DFT results

## MgAl2SnN4 [P-421c]
DFT-r2SCAN results
cohesive energy: 4.89 eV/atom